Simulation summary

When Ca3Hg2AsP3 in Cm is calculated with WC, the density of states within about 0.2 eV of the Fermi energy is 0.093 states/eV per atom.
We ran r2SCAN on orthorhombic Ir3Ni3Cd2 in #47 and found that its density of states within about 0.2 eV of the Fermi energy is 1.093 states/eV per atom, its electron spin polarization in an energy window around E_F is -20.64 %, its G_VRH is 63.25 GPa, its aggregate Young's modulus Y (VRH) is 170.9 GPa, its highest spin moment of any atom is 0.636 Bohr magnetons and its Poisson's ratio (Hill) is 0.351.
We ran mTASK on tetragonal SmAg2Ge2 in #139 and found that its density of states within about 0.2 eV of the Fermi energy is 1.314 states/eV per atom, its electron spin polarization in an energy window around E_F is 81.53 % and its highest spin moment of any atom is 5.472 Bohr magnetons.
We ran PBEsol on monoclinic MnFe3PtNi3 in #8 (under +1.2% shear between [010] and [001]) (remark: not the ground state) and found that its density of states within about 0.2 eV of the Fermi energy is 1.267 states/eV per atom, its electron spin polarization in an energy window around E_F is 0.74 %, its highest spin moment of any atom is 2.519 Bohr magnetons, its strain energy is 0.506 meV atom⁻¹ and its shearing stress (τ) is 1.181 GPa.
When tetragonal Zr2TaSb in #123 is calculated with optB88-vdW, the density of states within about 0.2 eV of the Fermi energy is 0.593 states/eV per atom and the average v_F is 4.077 10⁵ m/s.
We ran r2SCAN on TiVSi in P4/nmm and found that its density of states within about 0.2 eV of the Fermi energy is 0.521 states/eV per atom.
When tetragonal La5As4Bi in #139 (-3% uniaxial deformation along [110]) is calculated with PBEsol, the density of states within about 0.2 eV of the Fermi energy is 0.117 states/eV per atom, the strain energy is 14.97 meV atom⁻¹ and the applied uniaxial stress (σ > 0 for tension) is -5.583 GPa.
We ran rev-vdW-DF2+SOC on tetragonal NbTaGe in #139 and found that its density of states within about 0.2 eV of the Fermi energy is 0.555 states/eV per atom.